Simulation summary

Compound, Symmetry, Method, Remark, Result
Mg6STe5, C2/m, HSE, -, shear modulus (VRH average) 35.33 GPa; VRH Young's modulus 86.94 GPa; ν (Hill average) 0.230; longitudinal acoustic velocity (polycrystalline average) 4.681 km s⁻¹; aggregate shear-wave velocity V_S 2.771 km s⁻¹; Debye temperature from elastic constants 314.5 K
RhTiZn, "P-3m1, trigonal", PET-MAD-S 1.6 (machine-learned potential), -, shear modulus (VRH average) 38.69 GPa; VRH Young's modulus 107.2 GPa; elastic constant C11 249.7 GPa; elastic constant C12 114.0 GPa; elastic constant C13 110.0 GPa; elastic constant C33 241.6 GPa
Pd2Sn2Te7Se, P1, PET-MAD-S 1.6 (machine-learned potential), -, shear modulus (VRH average) 6.36 GPa; VRH Young's modulus 17.60 GPa; Γ-point frequency of the computational cell's topmost phonon branch 184.8 1/cm; ν (Hill average) 0.384; longitudinal acoustic velocity (polycrystalline average) 2.265 km s⁻¹; aggregate shear-wave velocity V_S 0.982 km s⁻¹
CCoCr2Ir, "C2/m, monoclinic", SevenNet-l3i5 (machine-learned potential), -, shear modulus (VRH average) 87.33 GPa; VRH Young's modulus 233.6 GPa; Γ-point frequency of the computational cell's topmost phonon branch 726.6 1/cm; formation energy referenced to the R-3m phases of Cr2Ir2C and Cr2Co2C -0.862 meV atom⁻¹; ν (Hill average) 0.338; longitudinal acoustic velocity (polycrystalline average) 5.675 km s⁻¹
CoCr2, "I4/mmm, tetragonal", MEAM (force field), doubtful: it relaxed to a cell whose proportions differ from the given one's by over 8%, shear modulus (VRH average) 43.54 GPa; VRH Young's modulus 120.7 GPa; elastic constant C11 298.1 GPa; elastic constant C12 104.6 GPa; elastic constant C13 154.1 GPa; elastic constant C33 185.1 GPa
calcium metatantalate (CaTa2O6), "C2/m, monoclinic", GGA-PBEsol, -, shear modulus (VRH average) 53.81 GPa; VRH Young's modulus 137.7 GPa; ν (Hill average) 0.280; longitudinal acoustic velocity (polycrystalline average) 5.113 km s⁻¹; aggregate shear-wave velocity V_S 2.829 km s⁻¹
In2SSe, "Pmn21, orthorhombic", rVV10, -, shear modulus (VRH average) 14.62 GPa; VRH Young's modulus 37.47 GPa; ν (Hill average) 0.282
ZnN6, C2, PET-OMat-S (machine-learned potential), -, shear modulus (VRH average) 6.17 GPa; VRH Young's modulus 16.24 GPa; ν (Hill average) 0.316
Co3IrNb4, "Pm, monoclinic", MACE-MPA-0 (machine-learned potential), -, shear modulus (VRH average) 50.62 GPa; VRH Young's modulus 139.7 GPa; Γ-point frequency of the computational cell's topmost phonon branch 208.9 1/cm; ν (Hill average) 0.380; longitudinal acoustic velocity (polycrystalline average) 5.073 km s⁻¹; aggregate shear-wave velocity V_S 2.232 km s⁻¹
GeLaZn, "I-4m2, tetragonal", MACE-MPA-0 (machine-learned potential), -, shear modulus (VRH average) 44.70 GPa; VRH Young's modulus 109.4 GPa; elastic constant C11 115.5 GPa; elastic constant C12 45.13 GPa; elastic constant C13 34.87 GPa; elastic constant C33 134.6 GPa
Al5CuNi6, "Immm, orthorhombic", MACE-MPA-0 (machine-learned potential), -, shear modulus (VRH average) 58.98 GPa; VRH Young's modulus 158.0 GPa; ν (Hill average) 0.339
HfW4Zr, "F-43m, cubic", MACE-MPA-0 (machine-learned potential), -, shear modulus (VRH average) 90.73 GPa; VRH Young's modulus 242.0 GPa; elastic constant C11 343.1 GPa; elastic constant C12 191.6 GPa; elastic constant C44 102.3 GPa; ν (Hill average) 0.333